Q: What does LDA give for MgZnO₂ (P6̄m2) (+2% (0001) biaxial strain, out-of-plane dimension fixed)?
A: The energy relative to the unstrained cell is 8.997 meV/atom and the mean in-plane stress, positive in tension is 6.408 GPa.

Q: What does PET-OMAD-S (machine-learned potential) give for tetragonal CaC₂ (+1% uniaxial deformation along [110])?
A: The energy relative to the unstrained cell is 0.504 meV/atom and the uniaxial stress, positive in tension is 1.004 GPa.

Task: estimate the PET-MAD-S 1.6 (machine-learned potential) result for zinc blende CdSe (F4̄3m) (ε_biax = +2.4% in the (001) plane).
Answer: energy relative to the unstrained cell 4.360 meV/atom and mean in-plane stress, positive in tension 0.984 GPa

Task: estimate the EAM (force field) result for B2 MgAu (Pm3̄m) (-2.4% uniaxial deformation along [001]).
Answer: energy relative to the unstrained cell -0.848 meV/atom and uniaxial stress, positive in tension 0.559 GPa

Q: What does PET-MAD-S 1.6 (machine-learned potential) give for zinc blende ZnSe (+2.4% (001) biaxial strain, out-of-plane dimension fixed)?
A: The energy relative to the unstrained cell is 10.44 meV/atom and the mean in-plane stress, positive in tension is 2.902 GPa.

Q: What does PBEsol+SOC give for zinc blende AlSb (+3% uniaxial deformation along [001], cell otherwise fixed)?
A: The energy relative to the unstrained cell is 6.371 meV/atom and the uniaxial stress, positive in tension is 2.336 GPa.

Q: What does MACE-MPA-0+D3(BJ) (machine-learned potential) give for AlB₂N₃ (I4̄m2) (+1.6% (001) biaxial strain, out-of-plane dimension fixed)?
A: The energy relative to the unstrained cell is 7.487 meV/atom and the mean in-plane stress, positive in tension is 10.12 GPa.

Q: What does BKS (force field) give for low quartz (SiO₂) (ε_biax = +2.4% in the (0001) plane)?
A: The energy relative to the unstrained cell is 4.139 meV/atom and the mean in-plane stress, positive in tension is 2.093 GPa.

Task: estimate the PBE result for hexagonal GaN (-3% (0001) biaxial strain, out-of-plane dimension fixed).
Answer: energy relative to the unstrained cell 34.88 meV/atom and mean in-plane stress, positive in tension -15.77 GPa

Q: What does PET-OMat-S (machine-learned potential) give for hcp Cd (+1.6% uniaxial deformation along [0001], cell otherwise fixed) (remark: doubtful: it relaxed to a cell whose proportions differ from the given one's by over 8%)?
A: The energy relative to the unstrained cell is 0.799 meV/atom and the uniaxial stress, positive in tension is 0.675 GPa.

Q: What does PET-OMAD-S (machine-learned potential) give for wurtzite AlN (P63mc) (+1% uniaxial strain along [11-20])?
A: The energy relative to the unstrained cell is 1.012 meV/atom and the uniaxial stress, positive in tension is 3.044 GPa.

Q: What does AM05 give for delafossite AgInO2 (R-3m) (+3.6% biaxial strain in the (0001) plane, other dimensions held)?
A: The energy relative to the unstrained cell is 25.47 meV/atom and the mean in-plane stress, positive in tension is 6.897 GPa.

Task: estimate the MACE-MPA-0+D3(BJ) (machine-learned potential) result for Zn2STe (P3m1) (-1% biaxial strain in the (0001) plane).
Answer: energy relative to the unstrained cell 1.632 meV/atom and mean in-plane stress, positive in tension -1.120 GPa

Task: estimate the PET-MAD-S 1.6+D3(BJ) (machine-learned potential) result for CdCl₂ (R3̄m) (+1.6% uniaxial deformation along [112̄0]).
Answer: energy relative to the unstrained cell 0.943 meV/atom and uniaxial stress, positive in tension 0.741 GPa

Task: estimate the r²SCAN+rVV10 result for graphite (C) (P6₃/mmc) (sheared by +1.5% between the [11̄00] and [112̄0] axes).
Answer: energy relative to the unstrained cell 2.438 meV/atom and shear stress 6.425 GPa

Task: estimate the SevenNet-0 (machine-learned potential) result for NaAlSi (P4/nmm) (+2% (001) biaxial strain, out-of-plane dimension fixed).
Answer: energy relative to the unstrained cell 4.163 meV/atom and mean in-plane stress, positive in tension 1.512 GPa